Calculated properties

compound  system  theory  remark  interatomic potential energy U(r) at r = 0.1 Å [eV]  interatomic potential energy U(r) at r = 0.125 Å [eV]  interatomic potential energy U(r) at r = 0.15 Å [eV]  interatomic potential energy U(r) at r = 0.2 Å [eV]  interatomic potential energy U(r) at r = 0.25 Å [eV]  interatomic potential energy U(r) at r = 0.3 Å [eV]
isolated neutral Be–Se diatomic system  lowest-lying state found, measured from the free-atom dissociation limit  scalar-relativistic r²SCAN  not checked against measurements  9496.6  6585.7  4762.5  2711.7  1693.6  1141.4